## Mo2Ru4CuAl (R-3m, No. 166)
HSE results
density of electronic states g(E) within roughly 0.2 eV on either side of the Fermi level: 0.101 states/eV per atom